Calculated properties

1. TiCu3AgAl in Amm2: PET-MAD-S 1.6 (machine-learned potential) enthalpy of formation -0.10 eV per atom
2. NbRuGe in P-6m2: HSE06 hybrid DFT (remark: doubtful: it includes the strain energy of another functional's geometry) enthalpy of formation -0.53 eV per atom
3. Sc2AsO in R-3m: r2SCAN meta-GGA enthalpy of formation -2.16 eV per atom
4. Mo5Cr4 in I4/mmm: optB86b-vdW (remark: doubtful: it includes the strain energy of another functional's geometry) enthalpy of formation 0.10 eV per atom
5. Ca5Pd4Ag in P4/mmm: r2SCAN+D3(BJ)-ATM (remark: doubtful: it includes the strain energy of another functional's geometry) enthalpy of formation -0.60 eV per atom
6. La2Cd3Ga2 in C2/m: r2SCAN meta-GGA enthalpy of formation -0.48 eV per atom
7. CoFe in Pm-3m: DFT (PBEsol) enthalpy of formation -0.03 eV per atom
8. Ba2PdPH in P21/m: PET-OMAD-S (machine-learned potential) enthalpy of formation -0.82 eV per atom
9. NiAuSn4 in P4/mmm: DFT (PBEsol) enthalpy of formation -0.17 eV per atom
10. YH2Cl in P6/mmm: DFT (PBEsol) enthalpy of formation -1.13 eV per atom
11. Nb2WS5Se in Cm, atomically thin sheet, 1 layer: rVV10 enthalpy of formation -0.91 eV per atom
12. Ta3W2Mo3 in Immm: BLYP (remark: doubtful: it includes the strain energy of another functional's geometry) enthalpy of formation -0.14 eV per atom